Simulation summary

| Formula | Space group | System | Theory | Remark | Result |
|---|---|---|---|---|---|
| Si(100)-2×1 surface saturated with H–Si–Si–OH dimers, all oriented the same way within a row | - | Al atom (in C2H6Al; bonded to 2 C, and to 2 O of the surface) of reacted AlMe3 (split into C2H7AlO (with OH from the slab, on O) and CH3 (on Si)), 0.85 nm⁻² coverage | HSE06 ΔSCF on r2SCAN+rVV10 geometries | not checked against measurements; other products may be lower | core-level Al 2p3/2 binding-energy shift (relative to Al bonded to 3 C in gaseous AlMe3) -1.76 eV |
| amorphous phosphosilicate with a 1:8 phosphorus-to-silicon atom ratio (represented by Si32P4O74) | - | one Ar atom, at one cell's limiting aperture, a ring window of 7 Si, 2 P and 9 O atoms, centered 1.83 Å from the closest atom of the undeformed glass, nearest contact Ar–O 2.58 Å | r2SCAN+rVV10 | not checked against measurements; the glass is a bond-switching model | barrier to permeation (highest point of the easiest path through the glass, relative to the free gas) 1.32 eV; barrier to diffusion (highest point of the easiest path through the glass, relative to the lowest site) 1.57 eV; zero-point correction to the barrier to permeation 0.03 eV |
| substitutional Cl on the O site in the W(001)/orthorhombic Hf0.5Zr0.5O2/W(001) stack | - | 2.3 Å from the outermost atomic plane of the electrode at interface 1, coordinated by 2 Hf and 1 W, 7.5×10¹³ cm⁻² | DFT (PBEsol) | one site in one model | number of Bader electrons that the electrode gains from the defect 0.25; Bader charge of the Cl atom -0.74 e |
| gas-phase reaction Sn(NEtMe)4 + NH3 → Sn(NH2)(NEtMe)3 + HNEtMe | - | - | transition-state theory on r2SCAN-D4//PBE0-D3(BJ) | not checked against measurements; the barrier from the reactants' complex may be much higher | log10 of the rate per molecule in s⁻¹ under 100 Pa of the co-reactant (200 °C) -1.0; log10 of the rate per molecule in s⁻¹ under 100 Pa of the co-reactant (300 °C) -0.5; log10 of the rate per molecule in s⁻¹ under 100 Pa of the co-reactant (400 °C) -0.2 |
| Σ67 (972)[-111] symmetrical tilt boundary in face-centered cubic iridium | - | - | RPBE | not checked against measurements | work of separation 3.52 J/m² |
| tetragonal (P42/nmc) HfO2 with Ca on 3.12% of the cation sites and compensating vacancies on 1.56% of the O sites | - | clamped to the polar phase's (111) plane at +3% biaxial strain, in its own lowest orientation, one quasi-random Hf31CaO63 cell | r2SCAN meta-GGA | the same calculation in r2SCAN+rVV10 missed its lab check; the tetragonal cell is distorted, and is tetragonal only on average | energy relative to the polar Pca21 film 16.7 meV per formula unit |
| reaction of HBr with Ga(OH)2(H2O)–PH2 (model compound for GaP) that cleaves the Ga–P linkage in aqueous solution | - | 1 M pre-complexed etchant, +3 explicit H2O, new metal-ligand bond forms first | ωB97M-V/C-PCM//B3LYP-D4 | this method missed its lab check; the change with temperature is unreliable; the metal has fewer neighbors than in many solids, so may react far more easily than its film; the metal may hold too few waters; ωB97M-V's barriers on metals are below measured ones | log10 of the Eyring rate per bond in s⁻¹ (80 °C, 1 mol/L of preassociated etchant) 2.0 |
| monoclinic ZrO2 | P21/c | vacancy of O, on the O site with 4 Zr neighbours at a mean 2.21 Å, net spin 0 μB at charge 0 and 1 μB at charge -1 | HSE06 hybrid DFT | the host also self-traps holes; such energies were too low in their lab check | vertical emission energy if radiative (hole capture at charge -1) 4.30 eV |
| fluorinated silica glass (SiOF) at 7 at.% F (simulated as Si36F8O68) | - | reaction Si-F + HBr → Si-Br + HF of one molecule with one Si-F bond, one 1.58 Å bond sampled as typical, leaving F initially bonded to 1 Si, attacked Si lying 1.58 Å from its F neighbour and 1.60, 1.60 and 1.63 Å from its three O neighbours | rev-vdW-DF2 on r2SCAN+rVV10 geometries | not checked against measurements; the glass is a bond-switching model | energy of the molecule beside the bond before it reacts (relative to the free gas and the empty glass) -0.08 eV |
| isolated neutral N–Sr atom pair | - | state: lowest found, energy reference: free atoms | scalar-relativistic Hartree-Fock | not checked against measurements | interaction energy (1 Å apart) 45.42 eV; interaction energy (1.1 Å apart) 28.31 eV; interaction energy (1.2 Å apart) 18.11 eV; interaction energy (1.3 Å apart) 12.06 eV; interaction energy (1.4 Å apart) 8.333 eV; interaction energy (1.5 Å apart) 5.891 eV |
| gaseous Rh(CO)(PMe3)⁻ | - | singlet, anion of: carbonyl(trimethylphosphine)rhodium | ωB97X-D3(BJ) | - | Rh-C distance (center to ligand) 1.812 Å; Rh-P distance 2.171 Å; C-Rh-P angle 121 degrees |
| monoclinic HfO2(010) between Pt(111) electrodes | - | Pt atom (bonded to 1 O at 2.12 Å and 9 Pt at 2.74 to 2.86 Å; in the electrode's outer plane) in a stack | r2SCAN ΔSCF | atoms' shifts narrowly missed their lab check; one small model of the interface | core-level Pt 4f binding-energy shift (relative to the mean line inside the electrode) 0.39 eV |
| substitutional N at the O site in a-InGaZnO with In:Ga:Zn = 5:1:3 | - | O position, pre-defect bond distances (Å): 1.99 (Zn), 2.08 (In), 2.12 (Zn), 2.19 (In), EC − EF = 0, ref. ½N2 and ½O2 | r2SCAN meta-GGA | a learned potential made the glass; not checked against measurements, and a related check on crystals missed; one site in one model; may include the glass's own relaxation | formation energy (charge +1) 4.85 eV; formation energy (charge -1) 4.19 eV |
| clean (110) facet of Mo | - | inhibitor layer of 1-hexyne (bound by BuCCH → C6H9* + ½ H2), 1.54 nm² supercell, coverage of 0.7 molecules/nm² | r2SCAN+rVV10 | - | fraction of the surface covered by the molecules' van der Waals spheres 0.23; diameter of the widest opening 8.9 Å; mean height of the molecules' top atoms above the surface 4.9 Å |
| gaseous BF(OH2) | - | name: aquafluoroboron | CCSD(T)//ωB97X-D3(BJ) | not checked against measurements | anion vertical detachment energy (the anion is in loosely held pieces) 1.22 eV |
| indium gallium zinc oxide | R3m | Hf-on-Ga substitution (Hf_Ga), modeled as ordered, charge state q = +1 | HSE06 hybrid DFT | its small supercell probably lowers the symmetry | on-site force constant of Hf (softest direction) 25.8 eV/Å²; on-site force constant of Hf (intermediate direction) 35.0 eV/Å²; on-site force constant of Hf (stiffest direction) 35.0 eV/Å² |